Simulation summary

Within r²SCAN+D4, Si2H6ClF [#7] is found to have a total magnetic moment per atom of 0.0 μB per atom.